trigonal VHf₂Pt₂S₁₀ (space group P-3m1); r²SCAN+rVV10; theoretical band gap: 0.00 eV
tetragonal CdRhSi₂ (space group P4/nmm); DFT-LDA; theoretical band gap: 0.00 eV
trigonal Pb₂Hg₂SSe₃ (space group P3m1); WC; theoretical band gap: 0.33 eV
Zr3TiSe8 (space group Cmmm); HSE06 hybrid DFT; theoretical band gap: 0.48 eV
MgZnSe2 (space group Pmn21); CAM-B3LYP; theoretical band gap: 5.60 eV
tetragonal Y₄Ag₃Zn (space group P4/mmm), +1% biaxial strain in the (001) plane; r2SCAN meta-GGA; theoretical band gap: 0.00 eV
cubic AlSe₂ (space group Pa-3); rev-vdW-DF2; theoretical band gap: 0.00 eV
TaZrAl4 (space group F-43m); SCAN; theoretical band gap: 0.00 eV
TaPt2SSe5 (space group P3m1); DFT (PBEsol); theoretical band gap: 0.00 eV
PtSSe (space group R3m), R3m order with 50% unlike pairs; rev-vdW-DF2 (remark: doubtful: the gap is so narrow that the bands may be crossed or inverted); theoretical band gap: 0.08 eV
trigonal Ba₂SrSb₂ (space group P-3m1); HSE06 hybrid DFT; theoretical band gap: 0.77 eV
Mg2MnIBr5 (space group Cm), spins alternating (110) planes; PBEsol0; theoretical band gap: 5.33 eV